Computed values

crystal; symmetry; system; method; remark; result
interstitial H in amorphous In-Ga-Zn-O with an In:Ga:Zn atomic ratio of 2:1:1; -; -; DD-PBE0; "a learned potential made the glass; the activation energy is too high, to judge by measurements"; standard deviation over samples of the long-range migration barrier from the deepest site, charge +1 0.20 eV
0.5 ML O(3-fold hollow)/Mo(110)-(2×1); -; Al atom (bonded to 2 C and Cl, and to O of the surface) of intact adsorbed AlMe2Cl, coverage 0.89 per nm²; RPBE ΔSCF on r2SCAN+rVV10 geometries; "its lab check passed, but had no case like this; its calibration, in a metal, may not carry over; at best metastable, as a reacted form is lower"; BE(Al 2p3/2) relative to the Fermi edge with single-line experimental calibration 73.45 eV
amorphous In-Ga-Zn oxide (In:Ga:Zn = 2:1:2); -; "O atom (bonded to 3 In and 1 Zn; 3.97 Å from the defect) at interstitial H (charge -1; as a hydroxyl; nearest metals Ga at 2.4 Å, Zn at 2.4 Å, Zn at 2.6 Å, Zn at 2.7 Å and Zn at 2.9 Å)"; HSE06 on r2SCAN geometries; "such values missed their lab check; a learned potential made the glass; metals trap two of the electrons, and in HSE06 such forms are almost never as stable as charge +1; includes a lasting rearrangement of the glass"; ¹⁷O quadrupolar coupling constant C_Q -2.30 MHz
Al on Se's site in free-standing monolayer 2H-MoSe2; -; -; rev-vdW-DF2; "a lower bound, as the guest's own compounds aren't counted; not checked against measurements"; "ΔEf, neutral charge state, Mo-rich, Al supplied by fcc Al 2.36 eV; ΔEf, neutral charge state, Se-rich, Al supplied by fcc Al 3.29 eV"
amorphous HfO2; -; one Ar atom, at one cell's bottleneck, in a ring of 5 Hf and 5 O atoms, centred 1.43 Å from the nearest atom of the undisturbed glass, closest contact Ar to O 2.46 Å; r2SCAN on r2SCAN+rVV10 geometries; "not checked against measurements; a learned potential made the glass; bonds of the glass change"; "percolation barrier for permeation through the glass, measured from the free gas 5.54 eV; migration energy Em (deepest site to the peak of the lowest-barrier path across the glass) 4.43 eV"
diamond cubic Si; Fd-3m; Al on Si's site next to interstitial Cr, charge +1, spin 2, about Cs symmetry, nucleus: Si with 3 Si at 2.34 to 2.39 Å, 1 Al at 2.47 Å and 1 Cr at 2.75 Å, 2.75 Å from the atom with the most spin; PBEsol on HSE06 geometries; -; local spin population from Voronoi analysis 0.078 electrons
InGaZnO4 in a low-density amorphous state at 5.53 g/cm³; -; "Zn atom (neighbours O at 1.92, 2.08, 2.11, 2.12 and 2.17 Å; nearest metal Ga at 2.90 Å; 2.27 Å from the defect) at interstitial H (charge +1; as a hydroxyl; nearest metals Zn at 2.3 Å, Zn at 2.4 Å, In at 2.5 Å, Ga at 2.7 Å and Ga at 3.4 Å)"; r2SCAN; "such values missed their lab check; a learned potential made the glass"; "⁶⁷Zn C_Q -14.3 MHz; asymmetry ηQ of the quadrupole coupling tensor 0.85"
α-cristobalite SiO2(101) at a surface fluorine density of 4.9 nm⁻²; -; ligand transfer F* + Si(CH3)3(NMe2) → NMe2* + SiF(CH3)3, which hands NMe2 to a top Si atom (originally bonded to 3 O and 1 F), 1.63 nm² cell; r2SCAN+rVV10; -; "ΔE_ZPE for the barrier measured from the adsorbed state -0.03 eV; zero-point energy correction to the transition-state energy, relative to the separated reactants -0.03 eV; ZPVE correction to the adsorption energy before reaction 0 eV; change in zero-point energy from the separated reactants to the separated products 0.00 eV"
electron-impact fragmentation of GeHFCl2 gas into the cation GeHFCl⁺ and the atomic anion Cl⁻; -; -; B2GP-PLYP-D3(BJ)//ωB97X-D3(BJ); not checked against measurements; reaction threshold energy from thermochemistry at 0 K 8.99 eV
clean p(2×2)-reconstructed Si0.5Ge0.5(100) surface with asymmetric dimers; -; "surface Si atom (bonded to 2 Si and Ge, and to O of the adsorbate; 0.7 Å below the adsorbate-free surface's top heavy atom) beside intact adsorbed acetic acid, coverage 0.82 per nm²"; PBEsol ΔSCF on r2SCAN+rVV10 geometries; one random arrangement of the alloy; "Si 2p3/2 XPS peak position on a binding-energy scale zeroed at the adsorbate-free surface's vacuum level and calibrated with one measured line 105.08 eV; ΔBE(Si 2p3/2) vs. the substrate peak 0.79 eV"
alpha-Al2O3; R-3c; interstitial O, charge -1, spin 1/2, about C2 symmetry; PBEsol on HSE06 geometries; this charge is never the stable one; "combined contribution of all aluminum atoms to the net spin magnetisation 0.00 electrons; combined contribution of all oxygen atoms to the net spin magnetisation 1.00 electrons"
orthorhombic Ta5B6; Cmmm; -; r2SCAN+rVV10//rev-vdW-DF2; not checked against measurements; ΔHf(298 K), harmonic approximation -0.873 eV/atom